First-principles data

amorphous InGaZnO4 cooled from the melt at 270 K/ps, O atom (bonded to 3 In and 1 Zn; 2.72 Å from the defect) at an O vacancy holding one H (charge +1; as H on metal; the missing O was bonded to 2 In and 2 Zn; nearest metals Zn at 2.0 Å, Zn at 2.0 Å, In at 2.1 Å, Zn at 3.2 Å and Ga at 3.3 Å) | HSE06 on r2SCAN geometries (remark: such values missed their lab check; a learned potential made the glass; includes a lasting rearrangement of the glass) | C_Q(¹⁷O) -3.34 MHz